DFT results

Compound & Space group & Theory & Remark & Bulk over shear modulus & Longitudinal sound speed [km/s] & Transverse sound speed [km/s] & Mean sound speed [km/s] & Debye temperature [K] & Minimum lattice thermal conductivity [W/(m K)] \\
\hline
monoclinic intermetallic Pd$_3$Au$_2$Zn$_4$ & C2/m, monoclinic & r2SCAN & metallic, and in good metals electrons carry most of the heat & 3.81 & 4.08 & 1.80 & 2.03 & 246 & 0.71 \\
tetragonal barium nickel indium phosphide (BaNi$_5$InP$_2$) & P4/mmm, tetragonal & r2SCAN & metallic, and in good metals electrons carry most of the heat & 3.01 & 4.02 & 1.93 & 2.17 & 257 & 0.70 \\
hexagonal ordered WTe$_{0.5}$Se$_{1.5}$ & P-6m2, hexagonal & r2SCAN+rVV10 & - & 1.34 & 3.26 & 1.99 & 2.20 & 234 & 0.52 \\
triclinic Ag$_2$S$_2$O$_7$ & P-1, triclinic & r2SCAN & - & 4.12 & 3.57 & 1.53 & 1.73 & 217 & 0.65 \\
hexagonal Sc$_4$ZnGeC$_2$ & P-6m2, hexagonal & r2SCAN & metallic, and in good metals electrons carry most of the heat & 1.59 & 6.40 & 3.74 & 4.15 & 482 & 1.2 \\
Hf3Mo2Zn & Cmmm & r2SCAN & metallic, and in good metals electrons carry most of the heat & 2.49 & 4.28 & 2.19 & 2.45 & 278 & 0.70 \\
monoclinic Y$_5$PSe$_5$ & C2/m, monoclinic & r2SCAN+rVV10 & metallic, and in good metals electrons carry most of the heat & 1.58 & 5.04 & 2.95 & 3.27 & 332 & 0.71 \\
orthorhombic intermetallic LaMgAuAl$_2$ & Imm2, orthorhombic & r2SCAN & metallic, and in good metals electrons carry most of the heat & 1.87 & 4.60 & 2.57 & 2.86 & 303 & 0.69 \\